{"formula": "titanium ruthenium silicide (TiRuSi)", "sg": "Pnma, orthorhombic", "xc": "r2SCAN+D3(BJ)+SOC", "remark": "doubtful: it includes the strain energy of another functional's geometry", "ΔH_f [eV atom⁻¹]": -0.9}
{"formula": "Ti3VC2Sb2(11-20)", "sg": "P3m1, trigonal", "case": "film thickness 8.0 Å", "xc": "HSE06", "WF [eV]": 4.1}
{"formula": "ruthenium silver fluoride (RuAgF6)", "sg": "P-31c, trigonal", "case": "oxygen substitutional on fluorine, with 8.33% oxygen", "xc": "PBEsol+DMFT", "largest long-lived d-shell local moment in the paramagnetic state [μB]": 2.708, "largest instantaneous d-shell magnetic moment [μB]": 2.905}
{"formula": "Sc2Rh5B2Si", "sg": "P4/mbm, tetragonal", "case": "bismuth substitutional on silicon, 1 out of 4", "xc": "vdW-DF2", "electronic density of states near the Fermi level (within about 0.4 eV) [states/eV per atom]": 0.283}
{"formula": "intermetallic MgCo4Ga3", "sg": "R-3m, rhombohedral", "xc": "PET-OMat-S (machine-learned potential)", "average volume per atom [Å³ per atom]": 12}
{"formula": "calcium titanium lead oxide (CaTiPbO5)", "sg": "P-1, triclinic", "xc": "PBEsol", "m_h* (harmonic average over directions) [m₀]": 1.846}
{"formula": "intermetallic ZrInAl2(100)", "sg": "I-4m2, tetragonal", "case": "film thickness 4.0 Å", "xc": "r2SCAN", "average nearest-neighbor distance [Å]": 2.739, "film thickness (nucleus to nucleus) [Å]": 2.897, "minimum nearest-neighbour distance [Å]": 2.661}
{"formula": "D022 tantalum trialuminide", "case": "silver substitutional on tantalum, 1 out of 9", "xc": "PET-OMAD-S (machine-learned potential)", "substitution energy E_sub [eV]": 1.6}
{"formula": "Hf2PSe(11-20)", "sg": "R3m, rhombohedral", "case": "film thickness 5.4 Å", "xc": "PBEsol", "WF [eV]": 3.8}
{"formula": "ferrous sulphate(100)", "sg": "Pmn21, orthorhombic", "case": "film thickness 5.9 Å", "xc": "PBEsol", "remark": "not the ground state", "surface energy per unit area [J/m2]": 0.4}
{"formula": "Fe2PtNi4", "sg": "Cm", "xc": "r2SCAN+rVV10", "remark": "doubtful: it includes the strain energy of another functional's geometry", "ΔH_f [eV atom⁻¹]": -0.1}
{"formula": "stannic selenide", "case": "phosphorus substitutional on selenium in a sheet, 1 out of 24", "xc": "PET-MAD-S 1.6 (machine-learned potential)", "substitution energy E_sub [eV]": 1.9}